We ran r²SCAN+rVV10 on a short-circuited Mo(111)/Hf0.5Zr0.5O2(111)/Mo(111) capacitor with the film in the ferroelectric Pca2_1 phase (6 cation planes thick, ordered alloy, bcc Mo strained to fit the film, abrupt single-domain model, polarization counted from cubic fluorite, at the interface that the polarization points toward) (remark: not checked against measurements; the electrode is strained by up to 7.2%) and found that its areal density of contacts from the film's O to the electrode's Mo is 6.6 per nm², its shortest length of contacts from the film's O to the electrode's Mo is 2.02 Å, its mean length of contacts from the film's O to the electrode's Mo is 2.04 Å, its areal density of contacts from the film's Hf to the electrode's Mo is 11.0 per nm², its shortest length of contacts from the film's Hf to the electrode's Mo is 3.09 Å and its mean length of contacts from the film's Hf to the electrode's Mo is 3.43 Å.